Simulation summary

## orthorhombic Ni4FeRu in Pmmm
r2SCAN meta-GGA results
DOS near EF (about ±0.2 eV): 0.926 states/eV per atom
spin polarization ratio near the Fermi energy: -17.57 %
largest on-site spin moment: 3.042 μB

## BaSrAl4S8 in C222, -2% biaxial strain in the (100) plane
SG4 results
mean atomic volume: 22.9 Å^3/atom

## TaTi2Si2C5 in P3m1
DFT (PBEsol) results
elastic stiffness constant C33: 302.6 GPa
elastic stiffness constant C44: 45.05 GPa
ν (Hill average): 0.333
longitudinal sound velocity vl (polycrystalline): 7.279 km s⁻¹
shear sound speed (polycrystalline): 3.642 km s⁻¹
θD from elastic constants: 530.3 K

## trigonal Mo3HfSe2Te6 in P3m1, uniaxial strain ε = -2.4% along [0001]
r2SCAN+rVV10 results
mean atomic volume: 25.1 Å^3/atom